Task: estimate the rSCAN result for LaSn$_{3}$ (Pm-3m) (on the lattice of LaPb3) (remark: doubtful).
Answer: mean Fermi velocity 5.762 10⁵ m/s